Calculated properties

compound; symmetry; functional; result
NaLiSc2Te4; No. 164; hybrid DFT (HSE06); "calculated smallest direct band-gap energy Eg,dir 2.07 eV; calculated band gap in the presence of spin-orbit coupling 0.98 eV"
CsScO2; No. 194; hybrid DFT (HSE06); "calculated smallest direct band-gap energy Eg,dir 4.39 eV; calculated band gap in the presence of spin-orbit coupling 3.79 eV; mass per unit volume 5.44 g/cc; formation energy with respect to competing phases 145 meV/atom"
KGaAl4O2N4; No. 119; hybrid DFT (HSE06); calculated smallest direct band-gap energy Eg,dir 4.89 eV
ordered In0.5Al0.5As; No. 160; r2SCAN+rVV10; calculated smallest direct band-gap energy Eg,dir 1.10 eV
KNa11BiNb3O16; No. 1; hybrid DFT (HSE06); calculated smallest direct band-gap energy Eg,dir 3.82 eV
La2CuAlO6; No. 14; DFT (r2SCAN); calculated smallest direct band-gap energy Eg,dir 0.86 eV
CdIn3GeN5; C2221; hybrid DFT (HSE06); "calculated smallest direct band-gap energy Eg,dir 0.95 eV; calculated band gap in the presence of spin-orbit coupling 0.95 eV"
LiBaAl3N4; No. 84; DFT (r2SCAN); calculated smallest direct band-gap energy Eg,dir 2.87 eV
BiAs3O6; No. 2; hybrid DFT (HSE06); "calculated smallest direct band-gap energy Eg,dir 4.23 eV; calculated band gap in the presence of spin-orbit coupling 3.69 eV; mass per unit volume 4.76 g/cc; formation energy with respect to competing phases 45 meV/atom"
GeSb2O6; No. 149; hybrid DFT (HSE06); calculated smallest direct band-gap energy Eg,dir 3.24 eV
Ruddlesden-Popper Ca4Ti3O10; -; DFT (r2SCAN); calculated smallest direct band-gap energy Eg,dir 2.91 eV
ordered Sn0.125Ge0.5Si0.375; No. 215; hybrid DFT (HSE06); "calculated smallest direct band-gap energy Eg,dir 0.79 eV; calculated band gap in the presence of spin-orbit coupling 0.68 eV; mass per unit volume 4.45 g/cc; formation energy with respect to competing phases 63 meV/atom"